compound & symmetry & case & method & remark & result \\
\hline
NbNi3 & Pmmn & Mo substituting for Nb, 1 in 8 & r2SCAN meta-GGA & - & density of states within about 0.4 eV of the Fermi level 0.642 states/eV per atom \\
FeB-type titanium monosilicide & - & Mg incorporated on the Ti sublattice (MgTi), 25% Mg & DFT (PBE) & - & density of states within about 0.4 eV of the Fermi level 0.552 states/eV per atom \\
Si4Ge3C & P-43m & - & DFT (PBE) & - & density of states within about 0.4 eV of the Fermi level 0.100 states/eV per atom; highest zone-centre vibration of the computed cell 547.4 cm⁻¹; energy of mixing from SiGe and SiC in the F-43m structure 268.6 meV/atom \\
Mo3CrN4 & P-6m2 & neutral Cr-on-Mo antisite (site 1 of 2), 32-atom cell & rev-vdW-DF2 & doubtful & density of states within about 0.4 eV of the Fermi level 0.590 states/eV per atom \\
CsCl-type SiCo & Pm-3m & Ag incorporated on the Co sublattice (AgCo), 1 in 16 & DFT (PBE) & - & density of states within about 0.4 eV of the Fermi level 0.644 states/eV per atom; spin polarisation near the Fermi level -36.97 %; net spin moment of the cell 8.164 μB; largest spin moment on one atom 0.669 μB \\
tetragonal InLiO (indium lithium oxide) & P4/mmm & neutral O-site vacancy (VO), 24-atom cell & revTPSS & - & density of states within about 0.4 eV of the Fermi level 0.173 states/eV per atom \\
Hf3Zr & Imm2 & - & DFT (PBE) & - & density of states within about 0.4 eV of the Fermi level 0.960 states/eV per atom; Drude plasma energy (mean over directions) 3.910 eV; resistivity times mean free path, ρλ (mean over directions) 14.71 10⁻¹⁶ Ω m²; energy of mixing from Hf and Zr in the P63/mmc structure 1.293 meV/atom \\
rhombohedral PbCdTe$_{2}$ (lead cadmium telluride) & R-3m & - & DFT (PBE) & - & density of states within about 0.4 eV of the Fermi level 0.151 states/eV per atom; shear modulus (Hill average) 18.42 GPa; Young's modulus (Hill average) 48.31 GPa; elastic constant C11 65.87 GPa; elastic constant C12 30.44 GPa; elastic constant C13 32.12 GPa \\